DFT results

bimolecular gas-phase abstraction step GeH₃ + SiH₂I₂ → GeH₃I + SiH₂I by ωB97X-D3(BJ) → internuclear separation of the reacting Si–I bond in the first reactant 2.41 angstrom, first-reactant Mayer bond order for the Si–I bond that undergoes reaction 1.18, atomic charge of Si in the first reactant from Hirshfeld population analysis 0.24 e